{"compound": "tetragonal InAgS2", "method": "r2SCAN with spin-orbit coupling", "CB-edge spin splitting Δ_c from r2SCAN [meV]": 0.000, "linear spin-splitting coefficient at the conduction band minimum (r2SCAN) [eV Å]": 0.06, "relative weight of the Rashba component in the r2SCAN conduction-band-edge spin texture [%]": 0.00, "r²SCAN single-axis weight of the spin polarisation at the bottom of the conduction band [%]": 50, "overall weight of one spin axis in the CB-edge spin texture with the r2SCAN meta-GGA [%]": 50, "valley splitting Δ_v of the valence band edge at the r²SCAN level [meV]": 0.000}
{"compound": "Al72O71N24S", "space_group": "Cm", "method": "DFT-r2SCAN", "V/N [Å3/atom]": 9.1}
{"compound": "BiAl7Ga8As8P8", "space_group": "P1", "method": "DFT-r2SCAN", "r2SCAN high-frequency relative permittivity": 10.56}
{"compound": "PtCs (10-10) surface", "space_group": "P63/mmc", "method": "DFT-r2SCAN", "vacuum work function [eV]": 1.39}